Computed values

crystal, space group, system, theory, remark, result
zinc indium aluminum oxide (Zn3InAlO6), "R3m, #160", conduction electrons, HSE06 with spin–orbit coupling, -, thermoelectric power (TEP) at 900 K with doping of 1e+18 per cubic centimetre -484 μV/K; thermoelectric power (TEP) at 900 K with doping of 1e+19 per cubic centimetre -289 μV/K; thermoelectric power (TEP) at 900 K with doping of 1e+20 per cubic centimetre -116 μV/K
chalcopyrite AgGaSe2, I-42d, electrons, r2SCAN with spin–orbit coupling, -, thermoelectric power (TEP) at 900 K with doping of 1e+18 per cubic centimetre -349 μV/K; thermoelectric power (TEP) at 900 K with doping of 1e+19 per cubic centimetre -176 μV/K; thermoelectric power (TEP) at 900 K with doping of 1e+20 per cubic centimetre -63 μV/K
gold indium sulfide (AuInS), "P21/c, #14", conduction electrons, HSE06 with spin–orbit coupling, -, thermoelectric power (TEP) at 900 K with doping of 1e+18 per cubic centimetre -652 μV/K; thermoelectric power (TEP) at 900 K with doping of 1e+19 per cubic centimetre -455 μV/K; thermoelectric power (TEP) at 900 K with doping of 1e+20 per cubic centimetre -261 μV/K; thermoelectric power (TEP) at 900 K with doping of 1e+21 per cubic centimetre -99 μV/K
Sc2SiS, R-3m, electrons, HSE06 with spin–orbit coupling, -, thermoelectric power (TEP) at 900 K with doping of 1e+18 per cubic centimetre -12 μV/K; thermoelectric power (TEP) at 900 K with doping of 1e+19 per cubic centimetre -12 μV/K; thermoelectric power (TEP) at 900 K with doping of 1e+20 per cubic centimetre -13 μV/K; thermoelectric power (TEP) at 900 K with doping of 1e+21 per cubic centimetre -16 μV/K
Ca2MgWO6, P21/c, electrons, r2SCAN with spin–orbit coupling, -, thermoelectric power (TEP) at 900 K with doping of 1e+18 per cubic centimetre -804 μV/K; thermoelectric power (TEP) at 900 K with doping of 1e+19 per cubic centimetre -606 μV/K; thermoelectric power (TEP) at 900 K with doping of 1e+20 per cubic centimetre -408 μV/K; thermoelectric power (TEP) at 900 K with doping of 1e+21 per cubic centimetre -217 μV/K
ordered Sb2Te1.5Se1.5, "Cm, #8", hole transport, r2SCAN with spin–orbit coupling, "The undoped crystal's own electrons and holes change the coefficient by 10 μV/K or more up to 10¹⁸ per cm³ at 300 K, up to 10¹⁹ at 600 K and up to 10²⁰ at 900 K, and the second set's often at heavier doping and lower temperature too. Those values hang on the gap, and on giving electrons and holes the same relaxation time. r2SCAN usually makes a gap too narrow. HSE06 gives these bands a gap of 0.06 eV", thermoelectric power (TEP) at 900 K with doping of 1e+18 per cubic centimetre 46 μV/K; thermoelectric power (TEP) at 900 K with doping of 1e+19 per cubic centimetre 118 μV/K; thermoelectric power (TEP) at 900 K with doping of 1e+20 per cubic centimetre 221 μV/K; thermoelectric power (TEP) at 900 K with doping of 1e+21 per cubic centimetre 88 μV/K
Ag2In2SiSe6, "Cc, #9", hole transport, HSE06 with spin–orbit coupling, -, thermoelectric power (TEP) at 900 K with doping of 1e+18 per cubic centimetre 717 μV/K; thermoelectric power (TEP) at 900 K with doping of 1e+19 per cubic centimetre 520 μV/K; thermoelectric power (TEP) at 900 K with doping of 1e+20 per cubic centimetre 326 μV/K; thermoelectric power (TEP) at 900 K with doping of 1e+21 per cubic centimetre 152 μV/K
ordered GaSb0.5P0.5, "I-42d, #122", hole transport, HSE06 with spin–orbit coupling, -, thermoelectric power (TEP) at 900 K with doping of 1e+18 per cubic centimetre 615 μV/K; thermoelectric power (TEP) at 900 K with doping of 1e+19 per cubic centimetre 418 μV/K; thermoelectric power (TEP) at 900 K with doping of 1e+20 per cubic centimetre 236 μV/K; thermoelectric power (TEP) at 900 K with doping of 1e+21 per cubic centimetre 102 μV/K